Simulation summary

Formula	Case	Theory	Remark	Result
o-Hf0.5Zr0.5O2(100) on a-SiO2	Hf atom (bonded to 7 O at 2.07 to 2.25 Å; 5.8 Å from the defect's centre; 3.7 Å into the orthorhombic Hf0.5Zr0.5O2 from the interface) at interstitial H (charge +1; 3.9 Å into the orthorhombic Hf0.5Zr0.5O2 from the interface) in a stack	HSE06 ΔSCF	atoms' shifts narrowly missed their lab check; one small model of the interface; the alloy is an ordered stand-in; the frozen core made Hf's shifts 21% too large in test molecules	Hf 4f XPS shift relative to the mean line of pristine orthorhombic Hf0.5Zr0.5O2 0.11 eV
monoclinic HfO2(001) on amorphous SiO2	Hf atom (bonded to 7 O at 2.06 to 2.25 Å; 2.7 Å from the defect's centre; 4.1 Å into the monoclinic HfO2 from the interface) at interstitial H (charge +1; 5.6 Å into the monoclinic HfO2 from the interface) in a stack	PBEsol ΔSCF on HSE06 geometries	atoms' shifts narrowly missed their lab check; one small model of the interface; the frozen core made Hf's shifts 21% too large in test molecules	E_B(Hf 4f, with defect) − E_B(Hf 4f, same atom without defect) 0.36 eV; initial-state contribution to the Hf 4f core-level shift relative to the same atom without the defect 0.37 eV; contribution of final-state screening to the hafnium 4f XPS shift compared with the same atom without the defect -0.01 eV